First-principles data

[r2SCAN] RbSbBrF3 in P-1: avg. Bader charge (Rb) = 0.91 e, avg. Bader charge (Sb) = 2.06 e, avg. Bader charge (Br) = -0.68 e, avg. Bader charge (F) = -0.77 e
[HSE06] Cs3PbCo2F9 in P-3m1: calculated band gap Eg = 5.14 eV
[r2SCAN] AgTaO2F2 in P21/m: energy spacing of the two uppermost valence bands = 0.08 eV
[r2SCAN] Li2ReO3 in R-3c: AFM ordering temperature (TN) = 619 K, TMF = 836 K, Weiss constant θ = -812 K, spin-wave bandwidth = 191 meV, maximum spin-wave velocity = 68 km s⁻¹
[r2SCAN] CuAgAl in C2/m, #12: cell volume per atom = 14.5 Å³ per atom
[r2SCAN+U] CrV2O6 in Pc, #7: 3d-projected electron count per Cr site in the occupied bands = 4.0, normalized first moment of the occupied Cr 3d projected density of states about the VBM = -2.81 eV, 3d-projected electron count per V site in the occupied bands = 2.9, normalized first moment of the occupied V 3d projected density of states about the VBM = -4.24 eV, 2p-projected electron count per O site in the occupied bands = 4.8, normalized first moment of the occupied O 2p projected density of states about the VBM = -4.09 eV
[r2SCAN] Zr6OS in R-3, #148: Fermi-level density of states = 0.45 per eV per atom
[r2SCAN] RaAl2As2O7 in R32, #155: mean Ra Bader volume = 29.9 Å3, mean Al Bader volume = 3.5 Å3, mean As Bader volume = 20.4 Å3, mean O Bader volume = 17.7 Å3
[r2SCAN+rVV10] NiP2S6 in C2: cell volume per atom = 20.0 Å³ per atom
[r2SCAN] Ba2CaWN4 in Pmmn, #59: hole effective mass along [010] = 0.74 m_0, hole effective mass along c = 3.1 m_0, mh* (∥ a) = 4.9 m_0
[r2SCAN] PtSe in P42/m, #84: shortest Pt–Se distance = 2.43 Å
[r2SCAN] Pd3Sb in Pmmn: average interband dielectric loss factor ε″ over the 800–2500 nm band = 32